{"compound": "hafnium mononitride", "space_group": "No. 225", "system": "freestanding 1.35-nm-thick (100)-oriented thin film, 6-monolayer film, J ∥ [001], 300 K", "method": "PBEsol + non-self-consistent spin-orbit coupling on rescaled r2SCAN geometries", "remark": "not checked against measurements", "ballistic conductance divided by width (G_b/W) [G₀/nm]": 14.3, "ballistic electrical conductance divided by cross-section area [×10¹⁵ S/m²]": 0.824, "ballistic conductance per area normalized to the bulk value": 0.786, "electrical conductivity normalized to the bulk value for the same constant relaxation time": 0.729}
{"compound": "a-In–Ga–Zn–O with cation ratio In:Ga:Zn = 1:2:1", "system": "Ga atom (bonded to 4 O; 3.58 Å from the defect) at an O vacancy with one H 2.3 Å away (charge -1; as H on metal; the missing O was bonded to 1 In, 2 Ga and 1 Zn; the metals nearest to the vacant site are Ga at 1.6 Å, In at 1.7 Å, Ga at 2.5 Å, Zn at 2.6 Å and In at 3.7 Å)", "method": "LAK on r2SCAN geometries", "remark": "such values missed their lab check; a learned potential made the glass; metals trap two of the electrons, and in HSE06 such forms are almost never as stable as charge +1", "⁷¹Ga quadrupole coupling C_Q (eQV_zz/h) [MHz]": 23.7}
{"compound": "α-Ga2O3 (R-3c) doped with Nb on 3.12% of the Ga sites (1.3×10²¹ cm⁻³)", "system": "regularly spaced neutral dopants, constrained to the pristine r2SCAN cell, no SO coupling", "method": "TASK on r2SCAN geometries", "remark": "not checked against measurements", "relative conduction band velocity at E_F assuming one electron per dopant (doped over undoped, with the dopant-array band-folding correction)": 0.99, "spectral weight of the unfolded conduction band at the hypothetical E_F for n = N_dopant [%]": 96, "Nb character of the CB (at E_F for 1 e⁻ per dopant) [%]": 0.8, "projection of the pristine host conduction band onto the atom the dopant replaces, at the Fermi energy assuming one electron per dopant [%]": 1.7}
{"compound": "gallium(III) nitride", "system": "B_Ga–P_N complex, charge 0, Cs symmetry, local vibrational mode: the 6th highest of 7, in a phonon gap", "method": "DFT-r2SCAN", "remark": "its lab check passed, but had no case like this", "vibrational frequency in the harmonic approximation [1/cm]": 432, "harmonic vibrational frequency with the defect's ¹¹B replaced by ¹⁰B [1/cm]": 436}
{"compound": "m-hafnia", "system": "Sc_Hf–Zr_Hf complex, charge 0, spin 1/2, about C1 symmetry, nucleus: O with 3 Hf at 2.03 to 2.16 Å, 2.76 Å from the atom with the most spin", "method": "r2SCAN on HSE06 geometries", "remark": "in a test radical the isotropic part was over 25% off the all-electron value", "isotropic part of the ¹⁷O hyperfine tensor [MHz]": -11.7, "anisotropic ¹⁷O hyperfine coupling constant b (A∥ = a + 2b) [MHz]": -11.8}
{"compound": "amorphous ternary oxide containing gallium and zinc in a mole ratio of 1 to 2", "system": "O atom (bonded to 2 Ga and 1 Zn; 2.59 Å from the defect) at interstitial H (charge -1; as H on metal; nearest metals Zn at 1.6 Å, Zn at 1.7 Å, Zn at 2.9 Å, Zn at 3.1 Å and Ga at 3.2 Å)", "method": "DFT-r2SCAN", "remark": "such values missed their lab check; a learned potential made the glass; usually not the lowest form at this charge", "oxygen-17 quadrupolar coupling C_Q [MHz]": 5.97, "EFG tensor asymmetry": 0.18}
{"compound": "water-induced Si–Si bond scission in the SiF3-SiH(SiH3)2 cluster model of silicon in aqueous solution", "system": "associative mechanism, in pure water, 3 extra water molecules treated explicitly", "method": "ωB97M-V/SMD//B3LYP-D4", "remark": "this method missed its lab check", "maximum Gibbs energy rise from the reactants or any minimum to a later transition state at 25 °C [kJ mol⁻¹]": 75.6, "log10 of the reaction rate per bond in 1/s from the Eyring equation for pure water at 25 °C": -0.5}
{"compound": "one Ta adatom on freestanding perfect 1H-MoS2 monolayer with the in-plane lattice expanded by 4% biaxially", "system": "at the relaxed adatom position", "method": "r2SCAN+rVV10", "Q_B(Ta) [e]": 1.36, "Hirshfeld moment on Ta [μB]": 0.83, "net spin moment [μB]": 1, "closest Ta–S distance [Å]": 2.24, "closest Ta–Mo distance [Å]": 3.13}
{"compound": "ordered Sc0.125Al0.875N", "space_group": "No. 8", "system": "Sr_Sc defect, chemically ordered alloy", "method": "DFT-r2SCAN", "r_min(Sr–N), charge state q = 0 [Å]": 2.25, "magnitude of the Sr displacement from its lattice site for defect charge 0 [Å]": 0.18}
{"compound": "adsorbate-free Ir (111) facet", "system": "C atom (in C9H15Pt; bonded to H, 2 C and Pt; one of 2 alike) of the adsorbed product of the step Pt(MeCp)Me3 → C9H15Pt* + H* (Pt(MeCp)Me3 dissociates at a C-H bond of the ring's methyl), at a coverage of 0.98/nm²", "method": "r2SCAN ΔSCF on r2SCAN+rVV10 geometries", "remark": "not checked against measurements; the product may have lower forms", "core-level C 1s binding-energy shift (relative to C bonded to H, 2 C and Pt in gaseous Pt(MeCp)Me3, C-C 1.43 Å, C-Pt 2.33 Å, after adding the adsorbate-free surface's work function) [eV]": 0.29, "initial-state part of the C 1s shift (relative to C bonded to H, 2 C and Pt in gaseous Pt(MeCp)Me3, C-C 1.43 Å, C-Pt 2.33 Å, after adding the adsorbate-free surface's work function) [eV]": 2.56, "final-state (screening) part of the C 1s shift (relative to C bonded to H, 2 C and Pt in gaseous Pt(MeCp)Me3, C-C 1.43 Å, C-Pt 2.33 Å, after adding the adsorbate-free surface's work function) [eV]": -2.27}
{"compound": "SiH3SiH2 adsorbed on a Rh(111) slab already carrying 2.5 Me-amd per nm²", "system": "1.57 nm² cell, Me-amd: N,N'-dimethylacetamidinate", "method": "optB88-vdW//rev-vdW-DF2", "remark": "the same calculation in rev-vdW-DF2 missed its lab check on clean surfaces; an adsorbate has partly split", "formation energy relative to SiH4(g) and H2(g) [eV]": -3.55}
{"compound": "a-In–Ga–Zn–O with cation ratio In:Ga:Zn = 1:3:2", "system": "O atom (neighbours Ga at 1.85 Å (which has 4 O), Zn at 2.07 Å (5 O), In at 2.09 Å (5 O); 2.43 Å from the defect) at an O vacancy (charge +2; the missing O was bonded to 1 In and 2 Ga; nearest metals Ga at 2.4 Å, In at 2.5 Å, Ga at 2.5 Å, Zn at 2.9 Å and Zn at 3.3 Å)", "method": "r2SCAN with a full core hole", "remark": "such values missed their lab check; a learned potential made the glass", "chemical shift of the O K absorption edge onset vs. the same atom with the defect absent [eV]": -1.05, "shift of the intensity-weighted mean energy of the O K-edge absorption vs. the same atom with the defect absent [eV]": -0.01}
{"compound": "solid Re(C5H4I)(CO)3 (C5H4I has SMILES Ic1cc[cH-]c1)", "system": "molecular crystal, P212121, Z = 4 (primitive cell)", "method": "rev-vdW-DF2", "density [g cm⁻³]": 3.119, "smallest lattice constant [Å]": 7.470, "second-shortest cell length [Å]": 10.935, "largest of the lattice parameters a, b and c [Å]": 12.024, "wavenumber of the lowest-lying optical phonon at the Brillouin zone center [1/cm]": 21}
{"compound": "ordered In0.25Al0.75P", "space_group": "No. 215", "system": "Nb_Al defect, chemically ordered alloy", "method": "DFT-HSE06", "E_ZPL (electron capture, initial charge +1) [eV]": 1.38, "Franck–Condon shift for electron capture at charge +1 [eV]": 0.17, "avg. phonon energy (e⁻ capture at q = +1) [meV]": 41, "lower bound on the Huang–Rhys factor S for electron capture in charge state +1": 4.3, "classical nonradiative multiphonon (NMP) barrier for electron capture in charge state +1 [eV]": 2.08, "PL peak position for radiative electron capture by the +1 charge state [eV]": 1.20}
{"compound": "AlAs:C (F-43m, N_C = 6.8×10²⁰ cm⁻³, 3.12% of As sites)", "system": "regularly spaced neutral dopants, constrained to the pristine r2SCAN cell, no SO coupling", "method": "HSE06 on r2SCAN geometries", "remark": "not checked against measurements", "impurity scattering potential for holes (rms matrix element times cell volume) at q = 0.55 Å⁻¹ and 0.17 eV from the valence band edge [eV Å³]": 58}
{"compound": "magnesia", "system": "Pd_Mg defect, spin magnetic moments of 1 and 0 μB in charge states -1 and -2, respectively", "method": "DFT-r2SCAN", "remark": "such barriers missed their lab check, and real ones can be far lower", "classical barrier for electron capture at charge state -1 (configuration-coordinate diagram) [eV]": 0.11, "Marcus electron-capture barrier, q = -1 [eV]": 0.11, "Marcus barrier for hole capture in charge state -2 [eV]": 2.42}
{"compound": "surface reaction AlH2F_ads → AlH2_ads + F_ads on RuAl(110), Al/Ru termination", "method": "optB88-vdW//rev-vdW-DF2", "remark": "this method puts whole depositions too far uphill", "reaction energy for separately adsorbed reactants and products [eV]": 1.44}
{"compound": "the gas-phase ligand exchange Ru(C2H5)Cp(CO)2 + Al(CH3)3 → Ru(C2H5)(CH3)(CO)2 + Al(CH3)2Cp", "method": "PW6B95-D3(BJ)//ωB97X-D3(BJ) (ωB97X-V for some structures)", "remark": "not checked against measurements; DFT didn't confirm the whole path", "relative enthalpy ΔH of the singlet TS in step 1 of 2 at 298 K (separated reactants as zero) [kJ mol⁻¹]": 102.1}
{"compound": "theta-aluminum oxide", "space_group": "No. 12", "system": "Ga_Al–Mg_Al complex, charge 0, spin 1/2, on the Al site with 4 O at a mean 1.77 Å and the Al site with 6 O at a mean 1.93 Å, about C1 symmetry, nucleus: Al with 4 O at 1.73 to 1.82 Å, 1.82 Å from the atom with the most spin", "method": "DD-PBE0 on HSE06 geometries", "remark": "HSE06, which gave the structure, may spread the hole too far", "aluminum-27 nuclear quadrupole coupling eQV_zz/h [MHz]": 10.6, "Voronoi atomic spin population ρ [electrons]": -0.003}
{"compound": "quartz (silicon dioxide)", "space_group": "No. 154", "system": "C_O–Cu_i complex, lowest-energy configuration for each charge state", "method": "DFT-HSE06", "remark": "not checked against measurements", "defect relaxation volume for q = 0 [Å^3]": 27.1}
{"compound": "amorphous ternary oxide containing indium and gallium in a mole ratio of 2 to 1", "system": "O atom (bonded to 3 In; 3.89 Å from the defect) at interstitial H (charge -1; as a hydroxyl; nearest metals In at 2.8 Å, In at 2.8 Å, In at 3.0 Å, In at 3.0 Å and In at 3.2 Å)", "method": "LAK on r2SCAN geometries", "remark": "such values missed their lab check; a learned potential made the glass; metals trap two of the electrons, and in HSE06 such forms are almost never as stable as charge +1; includes a lasting rearrangement of the glass", "oxygen-17 quadrupolar coupling C_Q [MHz]": 4.86}
{"compound": "O-deficient, Mg-doped monoclinic Hf0.75Zr0.25O2 (P21/c), 6.25% of cation sites holding Mg and 3.12% of O sites empty for charge neutrality", "system": "fully relaxed Hf23Zr7Mg2O62 supercell, one special quasi-random structure", "method": "DFT-HSE06", "remark": "not checked against measurements", "min(a_pc, b_pc, c_pc) [Å]": 5.135, "middle pseudocubic lattice parameter [Å]": 5.155, "long-axis lattice parameter of the pseudocubic cell [Å]": 5.297}
{"compound": "an O vacancy with added 2 H near the interface of SiO2 on the polar faces of Al0.25Ga0.75N", "system": "1.0 Å into the amorphous SiO2 from interface 1, the metal face, (0001), of Al0.25Ga0.75N against SiO2", "method": "DFT-HSE06", "remark": "one site in one model; this method missed its lab check", "isotropic HFCC (69Ga) of the atom with the largest spin population, charge state +1 [MHz]": 1557.8}
{"compound": "amorphous CaMgSi2O6", "system": "reaction Si-O + NH3 → Si-NH2 + H-O of one molecule with one Si-O bond, at one 1.65 Å bond picked for a low product, with the attacked Si bonded to 4 O, and the leaving O to 1 Si and 2 Mg at angles of 113° and 125° to the bond, in the product", "method": "r2SCAN+rVV10", "remark": "a learned potential made the glass; other bonds change too", "partial charge of the attacked silicon from Bader analysis [e]": 3.20, "Bader effective charge of the departing O atom [e]": -1.44, "partial charge (Bader) on the molecule's N [e]": -1.68, "partial charge (Bader) on the transferred H [e]": 0.61}
{"compound": "β-Ga2O3", "space_group": "C2/m", "system": "C on O's site next to interstitial H, on the O site with 3 Ga neighbours at a mean 1.91 Å, net spin 1 μB at charge 0 and 0 μB at charge -1", "method": "HISS", "remark": "one charge is never the lowest (negative U); the host also self-traps holes; such values missed their lab check", "vertical optical emission energy, defect to valence band, charge -1 before capture [eV]": 1.89, "vertical valence-band-to-defect transition energy, initial charge 0 [eV]": 4.41}
{"compound": "gas-phase dissociative electron attachment e⁻ + Fe(CO)3(py) → Fe(CO)2(py)⁻ + CO", "system": "py: pyridine", "method": "r2SCAN-D4//ωB97X-D3(BJ)", "remark": "not checked against measurements; a ground state's spin is unsure", "thermochemical reaction threshold ΔE(0 K) [eV]": 0.63}
{"compound": "Al(Me-amd)Cl adsorbed on Al-terminated Ni2Al3(10-11)", "system": "Me-amd: N,N'-dimethylacetamidinate", "method": "rev-vdW-DF2", "d(C–C) in the adsorbate [Å]": 1.52, "Al-Cl bond length of the adsorbed species [Å]": 2.15}
{"compound": "amorphous ternary oxide containing gallium and zinc in a mole ratio of 2 to 1", "system": "O atom (bonded to 2 Ga and 1 Zn; to 2 Ga and 2 Zn without the defect; 2.87 Å from the defect) at an O vacancy (charge +2; the missing O was bonded to 3 Ga; nearest metals Ga at 2.7 Å, Ga at 2.7 Å, Ga at 3.3 Å, Zn at 3.3 Å and Ga at 3.3 Å)", "method": "DFT-r2SCAN", "remark": "such values missed their lab check; a learned potential made the glass", "oxygen-17 quadrupolar coupling C_Q [MHz]": 4.15, "EFG tensor asymmetry": 0.42}
{"compound": "a-In–Ga–Zn–O with cation ratio In:Ga:Zn = 5:1:3", "system": "In atom (bonded to 5 O and 1 H; to 5 O without the defect; 1.94 Å from the defect) at interstitial H (charge -1; as H on metal; nearest metals Zn at 1.7 Å, In at 1.9 Å, In at 2.7 Å, In at 3.3 Å and Ga at 3.3 Å)", "method": "DFT-r2SCAN", "remark": "such values missed their lab check, which had only other elements; a learned potential made the glass; usually not the lowest form at this charge", "¹¹⁵In nuclear quadrupole coupling constant (C_Q) [MHz]": 215, "EFG tensor asymmetry": 0.36}
{"compound": "a bilayer of ZrSSe (S-Zr-Se from the bottom) on ZrSe2 in AbC BcA stacking", "system": "sites lettered from the bottom, anions in capitals, strained to a common lattice", "method": "HSE06 on r2SCAN+rVV10 geometries", "remark": "not checked against measurements", "theoretical bandgap [eV]": 1.0}
{"compound": "hexagonal lanthana", "space_group": "No. 164", "system": "Fe_La defect, spin magnetic moments of 5 and 4 μB in charge states 0 and -1, respectively", "method": "HISS + one-dimensional multiphonon theory with HSE06 coupling", "remark": "the carrier changes its orbital on the way; one vibration describes it poorly; the host also self-traps holes; other routes probably dominate; such values missed their lab check badly, and real capture can be far faster", "hole capture cross-section σ_p at room temperature via direct multiphonon emission, defect charge q = -1 before capture [cm²]": 5.4e-22}
{"compound": "an As vacancy with added 2 F near the interface of Al2O3 on cation-terminated In0.5Ga0.5As(001)", "system": "2.0 Å into the In0.5Ga0.5As from interface 1, the upper cation-terminated (001) face of In0.5Ga0.5As against Al2O3", "method": "HISS", "remark": "one site in one model; a metastable level in HSE06; the same calculation in HSE06 missed its lab check", "trap energy E_T − E_V for the 0/-1 transition, with respect to the In0.5Ga0.5As valence band [eV]": 0.67}